Simulation summary

[r²SCAN] Sc3Cu2KSe6 (space group C2/m): quadrupole coupling size (Cu) = 11.0 MHz, highest NQR line (Cu) = 6.10 MHz
[r2SCAN+rVV10] C6H12Li2O12S2 (space group P-1): quadrupole coupling size (S) = 2.47 MHz, highest NQR line (S) = 1.25 MHz
[r²SCAN] BaMg2AgSi (space group I4mm): quadrupole coupling size (Mg) = 4.39 MHz, highest NQR line (Mg) = 1.21 MHz, field gradient Vzz (Ag) = -9.89 ×10²¹ V/m², field gradient's asymmetry (Ag) = 0.00, field gradient Vzz (Si) = 2.35 ×10²¹ V/m², field gradient's asymmetry (Si) = 0.00
[r²SCAN] BaRh3GeB (space group Cmcm): quadrupole coupling size (Ge) = 49.0 MHz, highest NQR line (Ge) = 8.16 MHz, field gradient Vzz (B) = 0.34 ×10²¹ V/m², field gradient's asymmetry (B) = 0.00, quadrupole coupling size (B) = 0.330 MHz, highest NQR line (B) = 0.165 MHz